* orthorhombic InGa₃As₄ [Amm2]: PBE+D3(BJ) calculated gap between filled and empty levels 0.000 eV
* C, B substituting for C in a sheet, under +2% of biaxial strain in its plane, 3.12% B: DFT (r2SCAN) (remark: doubtful: the moment doesn't fit the electron count, so bands are partly filled on this k-mesh) calculated gap between filled and empty levels 0.000 eV
* orthorhombic Si₆CGe₅ [Pmm2], Va_C[0] center, calculated in a cell of 48 atoms: DFT (LDA) calculated gap between filled and empty levels 0.000 eV
* tetragonal stannous telluride [I4/mmm], Pb_Sn center, 1-in-16 doping, with +1% equibiaxial strain parallel to (001): DFT-PBEsol (remark: doubtful: the k-points may have missed a band edge, or a crossing of bands) calculated gap between filled and empty levels 0.000 eV
* triclinic Sb₄SeTe₅ [P1̄]: r²SCAN+rVV10 calculated gap between filled and empty levels 0.043 eV
* hexagonal Mo₂SSe₃ [P6̄m2], Se_Mo[0] center (site 2 of 3), calculated in a cell of 36 atoms: BLYP calculated gap between filled and empty levels 0.000 eV
* triclinic W₄S₅Se₃ [P1], Va_W[0] center (site 1 of 4), calculated in a cell of 24 atoms: PBE+D3(BJ) calculated gap between filled and empty levels 0.086 eV
* rhombohedral Pb₃Sn₂SSe₄ [R3m], P_Se center (site 1 of 4), x_P = 8.33%: SCAN calculated gap between filled and empty levels 0.000 eV
* monoclinic Sn₂Ge₃Si₃ [Cm], Ga_Sn center (next to 2 Ge and 2 Si), x_Ga = 12.5%: DFT-PBEsol calculated gap between filled and empty levels 0.000 eV
* hexagonal RbSn₂AsBr₂ [P6̄m2], Te_Br center, 1/8 substitution: DFT-PBEsol (remark: doubtful: the moment doesn't fit the electron count, so bands are partly filled on this k-mesh) calculated gap between filled and empty levels 0.000 eV
* trigonal SnSSe [P3m1], Cl_S center (site 2 of 2), 1/8 substitution: PBEsol+D3(BJ) calculated gap between filled and empty levels 0.000 eV
* monoclinic GaAl₄As₃Sb₂ [Cm], Sn_Sb center (site 1 of 2), 1/6 substitution: DFT (r2SCAN) (remark: doubtful: the moment doesn't fit the electron count, so bands are partly filled on this k-mesh) calculated gap between filled and empty levels 0.000 eV